First-principles data

amorphous InGaZnO4, Ga atom (bonded to 4 O; 3.40 Å from the defect) at an O vacancy holding two H (charge 0; as two H on metals; the missing O was bonded to 2 In, 1 Ga and 1 Zn; nearest metals In at 2.1 Å, Zn at 2.2 Å, Ga at 2.3 Å, In at 2.6 Å and Zn at 3.0 Å); HSE06 on r2SCAN geometries (remark: such values missed their lab check; a learned potential made the glass; the sign means little, as η is near 1); quadrupole coupling C_Q of ⁷¹Ga 22.6 MHz